Relaxed structures from a DFT study of interstitial N at the perfect basal screw dislocation in GaN (P63mc)

They can include metastable forms and reference structures, such as a clean host or a free molecule. Learned potentials proposed many of the starting structures, and made any amorphous part.

The defect in the dipole's cell (Ga288N289, net moment 1 μB), relaxed in r2SCAN:
577
Lattice="16.6421 -15.5336 1.5917 16.5744 15.5336 -1.592 0 0 12.7345" pbc="T T T"
N 23.26 7.44 -0.661
Ga 10.363 8.087 -0.637
Ga 23.255 5.484 -0.549
N 12.203 7.453 -0.478
Ga 21.427 8.09 -0.492
N 21.434 10.043 -0.483
Ga 12.201 10.679 -0.505
N 21.408 4.872 -0.362
Ga 12.219 5.502 -0.414
N 17.734 7.459 -0.392
Ga 15.895 8.093 -0.394
N 15.897 10.044 -0.408
Ga 17.737 10.68 -0.396
N 15.9 4.865 -0.3
Ga 17.736 5.508 -0.3
N 17.732 12.631 -0.33
Ga 15.894 13.267 -0.317
N 23.102 2.238 -0.23
N 12.202 2.262 -0.174
Ga 21.335 2.92 -0.163
N 17.713 2.274 -0.1
Ga 15.884 2.915 -0.125
Ga 17.751 0.326 0.134
N 15.921 -0.318 0.151
N 21.428 -0.33 0.235
Ga 12.237 0.317 0.19
N 3.866 2.272 0.198
Ga 29.745 2.923 0.155
N 17.765 -2.905 0.331
Ga 15.927 -2.267 0.307
Ga 23.241 0.349 0.313
N 12.243 -2.92 0.396
Ga 21.448 -2.273 0.426
N 10.427 -0.327 0.384
Ga 10.411 -2.271 0.54
Ga 23.304 -4.853 0.65
N 23.289 -2.899 0.625
Ga 7.613 2.901 0.556
N 7.616 4.851 0.604
Ga 26.033 5.439 0.643
N 10.405 -5.51 0.664
N 25.717 2.472 0.831
N 27.006 -5.492 0.918
N 9.431 7.445 0.941
Ga 24.2 8.071 0.908
Ga 6.701 -4.856 0.953
N 6.691 -2.9 0.971
Ga 27.002 -2.242 1.01
Ga 9.445 5.491 0.961
N 26.978 -0.264 1.092
N 24.166 4.892 1.063
N 20.496 7.465 1.119
Ga 13.132 8.092 1.119
N 13.133 10.043 1.091
Ga 20.502 10.68 1.121
N 28.833 -2.901 1.171
Ga 4.855 -2.274 1.175
N 9.394 2.247 1.246
N 13.145 4.861 1.203
Ga 20.49 5.516 1.23
N 14.971 7.457 1.198
Ga 18.656 8.096 1.192
N 18.661 10.047 1.188
Ga 14.972 10.68 1.182
Ga 6.647 0.346 1.313
Ga 28.813 0.335 1.348
Ga 23.926 2.964 1.323
N 18.653 4.873 1.303
Ga 14.979 5.505 1.277
N 14.967 12.631 1.257
Ga 18.659 13.267 1.268
N 4.84 -0.322 1.383
N 32.534 -0.316 1.424
Ga 13.132 2.913 1.409
Ga 1.149 0.327 1.462
N 14.963 2.271 1.482
N 20.43 2.276 1.479
Ga 18.616 2.922 1.481
N 15.003 -13.262 1.699
Ga 18.688 -12.613 1.736
Ga 14.995 0.322 1.726
N 28.788 2.285 1.735
N 13.171 -0.324 1.797
N 18.67 -0.319 1.754
Ga 20.495 0.335 1.779
Ga 4.801 2.924 1.829
N 18.705 -10.663 1.9
Ga 15.026 -10.028 1.906
N 15.006 -2.908 1.914
Ga 18.685 -2.267 1.917
N 13.19 -10.669 1.976
Ga 20.54 -10.022 1.99
N 15.014 -8.079 1.986
Ga 18.698 -7.439 2.003
N 18.697 -5.49 1.999
Ga 15.01 -4.856 1.995
N 20.522 -2.907 2.018
Ga 13.167 -2.273 1.961
N 24.253 -0.284 2.037
Ga 9.445 0.318 1.966
N 6.594 2.239 2.018
N 20.537 -8.074 2.089
Ga 13.175 -7.441 2.054
N 13.173 -5.495 2.077
Ga 20.536 -4.857 2.071
Ga 27.026 3.008 2.118
N 9.461 -8.124 2.239
N 9.462 -2.911 2.172
Ga 24.233 -2.24 2.221
N 27.01 4.923 2.228
Ga 6.667 5.488 2.185
Ga 24.237 -7.448 2.294
N 24.241 -5.492 2.26
Ga 9.471 -4.862 2.267
N 7.635 -5.503 2.523
Ga 26.075 -4.844 2.493
N 23.258 7.47 2.539
Ga 10.364 8.088 2.545
N 26.062 -2.887 2.563
Ga 7.64 -2.26 2.551
N 10.39 4.851 2.594
Ga 26.019 0.369 2.738
Ga 23.246 5.531 2.67
N 12.204 7.454 2.704
Ga 21.42 8.103 2.696
N 21.431 10.052 2.7
Ga 12.207 10.676 2.677
N 3.921 -2.901 2.766
Ga 29.771 -2.26 2.787
N 7.686 -0.315 2.757
Ga 10.379 2.907 2.836
N 21.411 4.884 2.83
Ga 12.219 5.503 2.769
N 17.735 7.461 2.794
Ga 15.895 8.094 2.789
N 15.898 10.044 2.772
Ga 17.737 10.681 2.787
N 29.767 -0.308 2.923
N 15.9 4.866 2.885
Ga 17.735 5.511 2.889
N 17.735 12.632 2.852
Ga 15.896 13.267 2.864
N 2.08 -0.316 3.028
Ga 3.905 0.336 3.021
Ga 31.602 0.322 3.027
N 12.203 2.262 3.01
N 23.114 2.262 2.969
N 17.708 2.276 3.097
Ga 15.881 2.917 3.064
Ga 21.328 2.935 3.051
N 17.764 -13.26 3.303
Ga 15.936 -12.616 3.301
N 15.918 -0.318 3.337
Ga 17.746 0.327 3.322
Ga 29.766 2.923 3.339
N 21.424 -0.323 3.42
Ga 12.237 0.317 3.374
N 3.868 2.272 3.379
N 15.947 -10.667 3.483
Ga 17.782 -10.024 3.497
N 17.763 -2.904 3.516
Ga 15.925 -2.266 3.491
Ga 23.23 0.345 3.514
N 21.469 -10.659 3.582
Ga 12.272 -10.004 3.595
N 17.775 -8.075 3.587
Ga 15.936 -7.439 3.579
N 15.934 -5.491 3.588
Ga 17.772 -4.853 3.583
N 12.243 -2.92 3.58
Ga 21.45 -2.271 3.609
N 10.427 -0.326 3.567
N 25.977 2.271 3.599
N 12.248 -8.064 3.656
Ga 21.468 -7.442 3.695
N 21.469 -5.49 3.677
Ga 12.242 -4.867 3.676
Ga 10.411 -2.271 3.722
Ga 7.614 2.9 3.738
Ga 10.394 -7.46 3.815
N 10.403 -5.505 3.844
Ga 23.307 -4.845 3.829
N 23.293 -2.889 3.801
N 7.616 4.85 3.787
N 23.304 -8.091 3.863
Ga 26.039 5.524 3.857
N 27.009 -5.492 4.097
Ga 6.7 -4.851 4.135
Ga 9.445 5.49 4.143
N 9.431 7.443 4.123
Ga 24.196 8.101 4.107
N 6.691 -2.896 4.153
Ga 27.014 -2.255 4.194
N 24.219 4.871 4.235
N 27.027 -0.311 4.303
N 20.496 7.467 4.306
Ga 13.134 8.089 4.302
N 13.137 10.038 4.273
Ga 20.503 10.681 4.309
N 28.848 -2.909 4.352
Ga 4.855 -2.273 4.358
N 9.394 2.247 4.429
Ga 24.212 2.916 4.381
N 13.146 4.86 4.386
Ga 20.493 5.52 4.425
N 14.973 7.455 4.382
Ga 18.657 8.097 4.379
N 18.662 10.047 4.372
Ga 14.975 10.676 4.365
N 14.977 12.625 4.441
Ga 6.647 0.346 4.496
Ga 28.843 0.326 4.539
N 18.658 4.873 4.489
Ga 14.98 5.505 4.463
Ga 18.66 13.266 4.452
N 4.84 -0.321 4.565
N 32.538 -0.317 4.6
Ga 1.153 0.327 4.642
Ga 13.132 2.913 4.594
N 14.963 2.272 4.671
N 20.442 2.274 4.672
Ga 18.625 2.922 4.673
N 15.012 -13.263 4.875
Ga 18.691 -12.612 4.915
N 18.672 -0.318 4.939
Ga 14.994 0.323 4.911
N 28.831 2.273 4.912
N 13.17 -0.323 4.982
Ga 20.495 0.333 4.97
Ga 4.802 2.923 5.011
N 18.706 -10.662 5.081
Ga 15.028 -10.024 5.09
N 15.006 -2.906 5.098
Ga 13.167 -2.272 5.145
Ga 18.685 -2.267 5.101
Ga 27.008 2.929 5.129
N 13.194 -10.665 5.155
Ga 20.541 -10.022 5.172
N 15.013 -8.075 5.171
Ga 13.174 -7.435 5.243
Ga 18.699 -7.438 5.186
N 18.697 -5.489 5.182
Ga 15.01 -4.854 5.179
N 20.524 -2.905 5.201
N 24.275 -0.301 5.205
Ga 9.444 0.317 5.15
N 6.595 2.239 5.201
N 20.537 -8.074 5.271
N 13.173 -5.491 5.263
Ga 20.537 -4.855 5.254
N 9.458 -8.067 5.436
N 24.241 -5.494 5.439
N 9.463 -2.907 5.356
Ga 24.241 -2.251 5.401
N 27.013 4.871 5.38
Ga 6.667 5.486 5.367
Ga 24.236 -7.449 5.475
Ga 9.473 -4.858 5.451
N 7.632 -5.482 5.712
Ga 26.077 -4.853 5.675
N 26.068 -2.902 5.745
Ga 7.639 -2.26 5.735
N 23.266 7.445 5.72
Ga 10.365 8.081 5.727
N 10.389 4.85 5.777
Ga 23.274 5.489 5.845
N 7.685 -0.314 5.941
Ga 26.057 0.341 5.908
N 12.206 7.451 5.887
Ga 21.43 8.093 5.882
N 21.434 10.046 5.885
Ga 12.21 10.667 5.859
N 3.923 -2.901 5.951
Ga 29.781 -2.271 5.969
Ga 10.377 2.907 6.019
N 21.432 4.874 6.01
Ga 12.219 5.5 5.952
N 17.737 7.458 5.978
Ga 15.897 8.091 5.974
N 15.9 10.041 5.957
Ga 17.74 10.679 5.972
N 17.739 12.629 6.037
Ga 15.901 13.263 6.048
N 29.794 -0.322 6.108
N 23.211 2.255 6.086
N 15.904 4.865 6.07
Ga 17.74 5.509 6.075
N 2.082 -0.317 6.21
Ga 3.907 0.336 6.204
Ga 31.62 0.321 6.21
N 12.201 2.262 6.194
Ga 15.888 2.915 6.25
Ga 21.408 2.923 6.21
N 17.718 2.275 6.284
N 17.773 -13.261 6.482
Ga 15.948 -12.615 6.478
N 15.921 -0.317 6.521
Ga 17.749 0.327 6.507
Ga 29.792 2.921 6.499
N 21.443 -0.321 6.597
Ga 12.236 0.317 6.558
N 3.871 2.272 6.562
N 15.953 -10.667 6.663
Ga 17.786 -10.023 6.679
N 17.764 -2.903 6.7
Ga 15.926 -2.266 6.675
Ga 23.258 0.346 6.679
N 26.009 2.25 6.652
N 21.469 -10.66 6.764
Ga 12.266 -10.019 6.776
N 12.246 -8.072 6.84
N 17.777 -8.075 6.77
Ga 15.938 -7.438 6.762
N 15.935 -5.489 6.771
Ga 17.773 -4.852 6.767
N 12.244 -2.915 6.764
Ga 21.457 -2.271 6.79
N 10.426 -0.326 6.752
Ga 21.468 -7.444 6.878
N 21.469 -5.492 6.86
Ga 12.245 -4.86 6.862
Ga 10.411 -2.27 6.908
Ga 7.612 2.901 6.923
N 23.304 -8.094 7.045
Ga 10.403 -7.439 7.009
N 10.406 -5.491 7.032
Ga 23.307 -4.851 7.009
N 23.296 -2.897 6.98
N 7.615 4.851 6.971
Ga 26.059 5.502 7.018
N 27.012 -5.502 7.279
Ga 6.699 -4.846 7.325
N 6.69 -2.892 7.34
Ga 9.445 5.489 7.328
N 9.432 7.442 7.308
Ga 24.201 8.082 7.287
Ga 27.021 -2.271 7.37
N 24.242 4.844 7.421
N 28.855 -2.92 7.534
Ga 4.853 -2.272 7.544
N 27.053 -0.332 7.473
N 20.501 7.457 7.488
Ga 13.134 8.085 7.486
N 13.138 10.033 7.458
Ga 14.977 10.673 7.549
Ga 20.505 10.677 7.493
N 9.392 2.248 7.614
Ga 24.261 2.885 7.566
N 13.145 4.86 7.57
Ga 14.98 5.503 7.645
Ga 20.51 5.506 7.606
N 14.973 7.453 7.565
Ga 18.663 8.093 7.563
N 18.664 10.044 7.557
N 14.981 12.621 7.625
Ga 18.659 13.265 7.638
Ga 6.646 0.347 7.681
Ga 28.866 0.314 7.712
N 18.67 4.869 7.672
N 4.838 -0.32 7.751
N 32.548 -0.321 7.786
Ga 1.159 0.326 7.827
N 20.489 2.274 7.841
Ga 13.131 2.913 7.777
Ga 18.658 2.918 7.849
N 14.961 2.271 7.851
N 15.038 -13.265 8.051
Ga 18.695 -12.613 8.097
N 18.683 -0.317 8.119
Ga 14.995 0.322 8.095
Ga 20.511 0.334 8.148
N 28.882 2.259 8.063
N 13.171 -0.323 8.166
Ga 4.799 2.923 8.197
Ga 27.065 2.924 8.17
N 13.205 -10.667 8.331
N 18.707 -10.663 8.264
Ga 15.034 -10.024 8.27
N 15.006 -2.907 8.282
Ga 13.168 -2.271 8.33
Ga 18.69 -2.267 8.283
Ga 9.444 0.318 8.334
Ga 20.542 -10.023 8.355
N 15.017 -8.075 8.353
Ga 13.177 -7.439 8.425
Ga 18.699 -7.438 8.369
N 13.175 -5.493 8.446
N 18.698 -5.49 8.366
Ga 15.012 -4.855 8.363
Ga 20.538 -4.857 8.436
N 20.526 -2.907 8.379
N 24.287 -0.312 8.376
N 6.593 2.24 8.386
N 20.538 -8.076 8.454
N 9.461 -2.908 8.542
N 27.035 4.861 8.539
N 9.466 -8.082 8.613
N 24.239 -5.504 8.62
Ga 9.471 -4.858 8.639
Ga 24.245 -2.259 8.577
Ga 6.666 5.486 8.553
Ga 24.235 -7.456 8.657
N 7.633 -5.495 8.894
Ga 26.076 -4.868 8.854
N 26.067 -2.921 8.916
Ga 7.639 -2.258 8.921
N 23.272 7.424 8.901
Ga 10.364 8.083 8.914
Ga 26.082 0.346 9.039
N 10.389 4.851 8.962
Ga 23.292 5.457 9.033
Ga 12.213 10.661 9.044
N 3.923 -2.904 9.136
Ga 29.786 -2.28 9.15
N 7.685 -0.313 9.126
Ga 12.219 5.501 9.137
N 12.205 7.453 9.072
Ga 21.437 8.082 9.063
N 15.898 10.041 9.143
N 21.437 10.038 9.068
Ga 10.377 2.908 9.204
N 21.441 4.864 9.197
N 17.735 7.457 9.159
Ga 15.896 8.091 9.157
Ga 17.738 10.678 9.156
N 17.734 12.629 9.222
Ga 15.895 13.263 9.236
N 29.804 -0.332 9.29
N 23.251 2.245 9.316
N 15.902 4.865 9.251
Ga 17.738 5.506 9.252
N 2.079 -0.318 9.4
Ga 3.904 0.337 9.391
Ga 31.627 0.316 9.393
N 12.201 2.263 9.378
N 17.717 2.272 9.449
Ga 15.888 2.915 9.425
Ga 21.438 2.911 9.403
N 26.08 2.24 9.644
N 17.783 -13.262 9.666
Ga 15.961 -12.616 9.658
N 15.923 -0.318 9.703
Ga 12.236 0.317 9.742
Ga 17.753 0.325 9.686
N 3.867 2.272 9.75
Ga 29.82 2.913 9.66
N 15.955 -10.667 9.846
N 21.445 -0.328 9.778
Ga 23.263 0.333 9.849
N 21.468 -10.66 9.95
Ga 17.787 -10.024 9.863
Ga 15.939 -7.439 9.946
N 12.244 -2.919 9.948
N 17.766 -2.904 9.882
Ga 15.928 -2.267 9.858
N 10.426 -0.326 9.936
Ga 12.279 -10.022 9.953
N 12.252 -8.075 10.023
N 17.778 -8.075 9.954
N 15.936 -5.491 9.956
N 21.466 -5.497 10.043
Ga 12.245 -4.866 10.045
Ga 17.774 -4.853 9.95
Ga 21.456 -2.276 9.97
Ga 21.466 -7.447 10.062
Ga 10.411 -2.271 10.092
Ga 7.612 2.901 10.107
N 23.304 -8.093 10.231
Ga 10.405 -7.455 10.191
N 10.406 -5.503 10.216
Ga 23.305 -4.862 10.188
N 23.291 -2.913 10.152
N 7.615 4.851 10.156
Ga 26.056 5.471 10.193
N 27.01 -5.496 10.468
Ga 6.701 -4.852 10.506
N 6.691 -2.897 10.523
Ga 27.024 -2.309 10.531
Ga 9.444 5.49 10.512
N 9.431 7.444 10.493
Ga 24.204 8.076 10.462
N 27.064 -0.374 10.608
N 24.247 4.811 10.621
N 13.134 10.038 10.649
N 28.86 -2.927 10.718
Ga 4.855 -2.273 10.727
N 14.972 7.455 10.749
N 20.496 7.457 10.667
Ga 13.133 8.088 10.673
Ga 18.659 8.093 10.743
N 18.663 10.044 10.74
Ga 14.973 10.675 10.734
Ga 20.505 10.676 10.673
N 9.392 2.247 10.798
N 13.145 4.861 10.754
Ga 14.98 5.504 10.827
Ga 20.496 5.507 10.777
N 14.969 12.626 10.811
Ga 18.659 13.265 10.821
N 4.839 -0.322 10.935
Ga 6.646 0.347 10.865
Ga 28.87 0.292 10.887
Ga 24.299 2.825 10.855
N 18.657 4.869 10.851
N 32.536 -0.32 10.981
Ga 1.151 0.325 11.016
N 14.963 2.271 11.031
N 20.449 2.264 11
Ga 13.132 2.913 10.959
Ga 18.634 2.918 11.019
Ga 27.152 2.899 11.15
N 15.057 -13.27 11.231
N 28.923 2.235 11.233
Ga 18.689 -12.614 11.288
N 13.171 -0.324 11.348
N 18.679 -0.32 11.302
Ga 14.996 0.322 11.276
Ga 20.509 0.328 11.327
Ga 4.8 2.923 11.382
N 13.206 -10.677 11.515
N 18.705 -10.664 11.451
Ga 15.035 -10.027 11.455
Ga 20.54 -10.024 11.541
N 15.018 -8.078 11.538
Ga 15.011 -4.857 11.547
N 15.007 -2.909 11.465
Ga 13.168 -2.273 11.513
Ga 18.689 -2.268 11.467
Ga 9.444 0.318 11.518
N 20.537 -8.076 11.64
Ga 13.176 -7.444 11.609
Ga 18.699 -7.439 11.554
N 13.174 -5.498 11.631
N 18.698 -5.49 11.55
Ga 20.538 -4.858 11.62
N 20.528 -2.908 11.564
N 24.227 -0.355 11.562
N 6.593 2.239 11.57
N 9.462 -2.912 11.725
N 27.032 4.795 11.719
Ga 6.667 5.488 11.737
N 9.468 -8.107 11.795
Ga 24.236 -7.449 11.844
N 24.239 -5.492 11.809
Ga 9.473 -4.863 11.821
Ga 24.213 -2.292 11.76
Ga 26.076 -4.854 12.046
N 7.636 -5.501 12.074
N 26.063 -2.894 12.108
Ga 7.64 -2.261 12.104
Ga 26.037 0.16 12.129
N 10.389 4.851 12.145
N 3.922 -2.905 12.318
Ga 29.772 -2.274 12.341
N 7.685 -0.315 12.309
N 25.827 2.126 12.278
Ga 10.378 2.908 12.387
N 29.771 -0.323 12.494
N 2.079 -0.318 12.583
Ga 3.904 0.336 12.574
Ga 31.601 0.322 12.586
N 17.768 -13.262 12.858
Ga 15.939 -12.621 12.859
N 15.949 -10.671 13.036
Ga 17.783 -10.026 13.049
N 21.468 -10.659 13.134
Ga 12.269 -10.034 13.138
N 17.776 -8.077 13.138
Ga 15.938 -7.44 13.13
N 15.935 -5.492 13.139
Ga 17.773 -4.854 13.134
N 12.246 -8.086 13.207
Ga 21.467 -7.444 13.246
N 21.467 -5.493 13.229
Ga 12.242 -4.867 13.227
N 23.304 -8.091 13.415
Ga 10.399 -7.465 13.373
